Crystal  Space group  System  Method  Work function [eV]  experimental value
hafnium disilicide  -  (001)-oriented slab, approximately 9 Å thick, with Zr on the outermost Hf sites  r²SCAN  4.32  -
NiFe  C2/m  (100)-oriented surface, slab thickness = 16.2 Å  PBEsol  5.03  -
BaMgSi  P4/nmm  (100) surface, 11.5 Å film  PBEsol  3.00  -
hcp aluminium  P6₃/mmc  (10-10)-oriented surface, slab thickness = 9.8 Å  PBEsol  4.06  Al (fcc, Fm-3m): work function 4.08 eV
BaRu2P2  I4/mmm  (101) surface, 7.6 Å film  PBE  4.25  -
TaWS4  -  La substituting for Ta in a sheet, 1 in 6  r²SCAN  5.96  -
MnP-type PdGe  Pnma  (010) surface, 3.6 Å film  optB88-vdW  4.90  -
epsilon-Ag3Sn  Pmmn  (100) surface, 9.8 Å film  PBE+D3  4.47  -
VSnSe₄  P2/m  2D form, 2L  PBE+D3(BJ)  5.41  -
TaNbP₂  Cm  (010)-oriented surface, slab thickness = 6.7 Å  r2SCAN+rVV10  4.93  -
yttrium hypocarbide  -  (11-20)-oriented slab, around 7 Å in thickness  PBE  2.78  -
WMoN  P2/m  (110)-oriented surface, slab thickness = 9.9 Å  PBEsol  4.18  -